First-principles data

MnFeGa in #107
functional: HSE12s
DOS near EF (about ±0.2 eV): 0.512 states/eV per atom
spin polarization around the Fermi energy: -55.67 %
maximum atom-resolved spin moment: 4.168 μ_B

GaWCN in #156, lattice fixed to that of AlWCN
functional: HSE
DOS near EF (about ±0.2 eV): 0.189 states/eV per atom
⟨vF⟩: 5.749 10⁵ m/s

Ga₄Sb₃As in #156
functional: GGA-PBEsol
DOS near EF (about ±0.2 eV): 0.039 states/eV per atom

Fe3Al in Fm-3m, +1% biaxial strain in the (001) plane
functional: GGA-PBEsol
DOS near EF (about ±0.2 eV): 0.897 states/eV per atom
⟨vF⟩: 2.403 10⁵ m/s
spin polarization around the Fermi energy: -34.92 %
maximum atom-resolved spin moment: 2.362 μ_B
E_strained − E_unstrained: 0.873 meV per atom
average of the two in-plane principal stresses (tension taken as positive): 1.472 GPa
experiment: unstrained Fe3Al (D03, Fm-3m): ordered moment = 1.46 μB (for Fe, Fe1 site)

rock-salt TaO
functional: GGA-PBEsol
DOS near EF (about ±0.2 eV): 0.648 states/eV per atom
⟨vF⟩: 8.076 10⁵ m/s

Sc₂PdCuAl₄ in #38
functional: HSE
DOS near EF (about ±0.2 eV): 0.232 states/eV per atom

Ag₂CuAl in #10
functional: r²SCAN
DOS near EF (about ±0.2 eV): 0.272 states/eV per atom
⟨vF⟩: 10.15 10⁵ m/s
direction-averaged Drude plasma frequency: 7.772 eV
ρ × λ (directional average): 9.751 10⁻¹⁶ Ω m²

Nb2Ge3 in I4/mmm, on the lattice of W2Ge3
functional: GGA-PBEsol
DOS near EF (about ±0.2 eV): 0.496 states/eV per atom
direction-averaged Drude plasma frequency: 4.189 eV
ħω_p,ab: 3.605 eV
ħω_p,c: 5.163 eV
ρ × λ (directional average): 14.95 10⁻¹⁶ Ω m²
bulk resistivity × MFP, basal plane: 17.82 10⁻¹⁶ Ω m²